Computed values

Formula  Case  Theory  Remark  Harmonic wavenumber (intensity-weighted mean) [cm-1]
SiO2(101) (α-cristobalite, 4.9 single silanols/nm²)  band of the bend of CH bonded to two C and Hf (mixed with the C-C stretch of CH bonded to two C and Hf; the highest in wavenumber of 5 such; 2 modes per cell) at the reacting site after the step O-Hf(C5H5)(NMe2)(OH)* + H2O → O-Hf(C5H5)(OH)2* + HNMe2 (earlier: HfCp(NMe2)3 binds at O-H and loses NMe2 as HNMe2, then H2O replaces the grafted group's NMe2 with OH, releasing HNMe2), 1.6 nm² surface cell  rev-vdW-DF2  such values missed their lab check in r2SCAN+rVV10; the product may have lower forms  1425